Crystal & Space group & Theory & Result \\
\hline
Li4InTaO6 & C2 & r²SCAN & energy separation between the two highest valence bands 0.01 eV \\
orthorhombic Na₃MoO₄F & Pnma & r²SCAN & EFG tensor eigenvalue Vzz for Mo -0.33 ×10²¹ V/m²; EFG asymmetry (Mo) 0.62; unsigned quadrupole coupling constant (QCC) of Mo 0.173 MHz; highest NQR transition frequency for Mo 0.049 MHz; EFG tensor eigenvalue Vzz for F -1.76 ×10²¹ V/m²; EFG asymmetry (F) 0.06 \\
Co5Ga4Al & P4/mmm & r²SCAN & Co 3d partial density of states at the Fermi level per eV per Co atom 0.45; Ga 4s partial density of states at the Fermi level per eV per Ga atom 0.010; Ga 4p partial density of states at the Fermi level per eV per Ga atom 0.11; Al 3p partial density of states at the Fermi level per eV per Al atom 0.11 \\
HfPt2Au & P4/mmm & r²SCAN & Hf 5d partial density of states at the Fermi level per eV per Hf atom 0.33; Pt 5d partial density of states at the Fermi level per eV per Pt atom 0.12; Au 5d partial density of states at the Fermi level per eV per Au atom 0.034 \\